DFT results

compound  symmetry  case  theory  remark  ΔE_f [eV atom⁻¹]  experiment
LiRhNiGa  F-43m  -  DFT (PBEsol)  -  -0.45  -
Nb2WReSe8  Pmm2  -  DFT-LDA  doubtful: it includes the strain energy of another functional's geometry  -0.62  -
AuPd4In  Cmmm  -  DFT (PBEsol)  -  -0.31  -
Li2TiBr6  P-31m  -  r2SCAN-L  doubtful: it includes the strain energy of another functional's geometry  -1.59  -
Rb2KNF6  Fm-3m  -  PET-MAD-S 1.6 (machine-learned potential)  -  -1.72  -
SrGeH6  Fm-3m  -  DFT (PBEsol)  -  0.08  -
AgCu8  P-31m  -  r2SCAN meta-GGA  -  0.05  -
SnMoS4  Cm  -  rev-vdW-DF2  -  -0.47  -
IrGa2O6  Pnnm  -  r2SCAN meta-GGA  -  -1.37  -
VW4Si3  I4/mcm  -  PET-OMAD-S (machine-learned potential)  -  -0.35  -
BaGa2Te4  Cccm  -  DFT-LDA  doubtful: it includes the strain energy of another functional's geometry  -0.74  -
Cs2SnBrI3  I4mm  -  HSE06 hybrid DFT  -  -1.33  -
ordered MgS0.5Se0.5  I-42d  -  vdW-DF2  -  -1.60  -
Ag4Bi  C2/m  -  r2SCAN meta-GGA  -  0.08  -
MoTiSe3Te  Cm  -  r2SCAN-L  doubtful: it includes the strain energy of another functional's geometry  -0.72  -
cotunnite-type stannous chloride  -  initial structure: Pnma  rev-vdW-DF2  -  -1.19  formation enthalpy = -325.1 kJ/mol, or -1.123 eV/atom (298 K)